1. Ca-Pt-Zn compound Ca3Pt3Zn (Cmcm): DFT-r2SCAN field gradient Vzz (Zn) 10.3 ×10²¹ V/m², field gradient's asymmetry (Zn) 0.54, quadrupole coupling size (Zn) 30.2 MHz, highest NQR line (Zn) 8.63 MHz